First-principles data

## VNiGe (#62)
r2SCAN meta-GGA results
magnetic moment: 0.0 μB/atom

## Mg<sub>3</sub>Te<sub>2</sub>Se (#9)
r²SCAN+rVV10 results
magnetic moment: 0.0 μB/atom

## FeCoSi<sub>2</sub> (#4)
r2SCAN meta-GGA results
magnetic moment: 0.3 μB/atom

## Ti<sub>2</sub>CuGa (#123)
r2SCAN meta-GGA results
remark: the magnetic order is undecided
magnetic moment: 0.4 μB/atom

## MnCo<sub>3</sub>Si<sub>4</sub> (#146)
r2SCAN meta-GGA results
magnetic moment: 0.3 μB/atom

## ScCr(BO<sub>3</sub>)<sub>2</sub> (#148)
HSE06 hybrid DFT results
remark: the magnetic order is undecided
magnetic moment: 0.3 μB/atom

## Y<sub>3</sub>VO<sub>6</sub> (#148)
r²SCAN+U results
remark: the magnetic order is undecided
magnetic moment: 0.2 μB/atom

## Li<sub>4</sub>TiS<sub>4</sub> (#121)
r2SCAN meta-GGA results
magnetic moment: 0.0 μB/atom

## TiCr<sub>2</sub>Ni<sub>9</sub> (#123)
DFT (PBEsol) results
magnetic moment: 0.4 μB/atom

## V<sub>4</sub>Mo<sub>2</sub>O<sub>13</sub> (#12)
r²SCAN+U results
magnetic moment: 0.3 μB/atom

## AgAsF6 (Fm-3m)
r2SCAN meta-GGA results
magnetic moment: 0.0 μB/atom

## HfZr<sub>2</sub>C<sub>3</sub> (#164)
OFR2 results
magnetic moment: 0.0 μB/atom

## Cu<sub>2</sub>TcI<sub>6</sub> (#14)
r2SCAN meta-GGA results
magnetic moment: 0.0 μB/atom

## HfWO<sub>4</sub> (#13)
r2SCAN meta-GGA results
magnetic moment: 0.0 μB/atom

## corundum-type vanadium trioxide
r2SCAN meta-GGA results
remark: the magnetic order is undecided
magnetic moment: 0.0 μB/atom

## Cu<sub>2</sub>NiSiO<sub>5</sub> (#12)
r²SCANh results
magnetic moment: 0.0 μB/atom